freestanding (011)-oriented monoclinic Hf$_{0.5}$Zr$_{0.5}$O$_2$ (P21/c) thin film with a thickness of 8 cation layers, interleaved Hf and Zr planes, each face modified by 1 replacement(s) of one O with 2 Cl per 38 Å² cell / r²SCAN+rVV10 (remark: not checked against measurements; the k-mesh can miss a band edge) / ionization energy of the surface with the higher vacuum level: 8.61 eV / ionization energy of the surface with the lower vacuum level: 8.56 eV / electron affinity (EA) at the higher-vacuum-level face: 4.38 eV / electron affinity χ at the face with the lower vacuum level: 4.34 eV / calculated band gap E$_g$ (counting any surface states): 4.22 eV